{"formula": "K3LiO6Ti2", "sg": "No. 12", "xc": "HSE06", "computed band gap [eV]": 4.9}